{"formula": "Nb7Au", "sg": "P4/mmm", "xc": "optB88-vdW", "volume [Å³/atom]": 18}
{"formula": "CsCuCdSe2", "sg": "Cmme", "xc": "DFT (PBEsol)", "volume [Å³/atom]": 28}
{"formula": "ordered BCl1.5I1.5", "sg": "P-6", "case": "under 1 GPa pressure", "xc": "optPBE-vdW", "volume [Å³/atom]": 32}
{"formula": "NaZnSeH", "sg": "R-3m", "case": "-0.75% (11-20) biaxial strain", "xc": "DFT (PBEsol)", "energy relative to the unstrained cell [meV/atom]": 0.420, "mean in-plane stress, positive in tension [GPa]": -0.503}
{"formula": "LaYPd2Ga2", "sg": "P-3m1", "xc": "PBEsol+SOC", "density of states within about 0.2 eV of the Fermi level [states/eV per atom]": 0.804}
{"formula": "GaAl4N2Sb3", "sg": "I-4m2", "xc": "TM", "density of states within about 0.2 eV of the Fermi level [states/eV per atom]": 0.409}
{"formula": "scheelite-type lutetium orthovanadate", "sg": "I41/a", "xc": "r2SCAN meta-GGA", "lattice constant a [Å]": 4.970, "lattice constant c [Å]": 10.99, "density [g/cm³]": 7.093, "mean distance to the nearest neighbour [Å]": 1.820, "mean distance from Lu to its 8 nearest neighbours [Å]": 2.319, "measured": "LuVO4 (zircon-type, I41/amd): density = 6.266 g/cm³ (single crystal, 296 K, X-ray density, single-crystal X-ray diffraction)"}
{"formula": "SrZnPd2Ga", "sg": "I-4m2", "xc": "DFT (PBEsol)", "volume [Å³/atom]": 20}